Cr1 Mn1 Mo2 in No. 225 was studied in SCAN, where its N(E) within ~0.2 eV of EF equals 0.888 states/eV per atom and its average Fermi velocity equals 3.506 10⁵ m/s.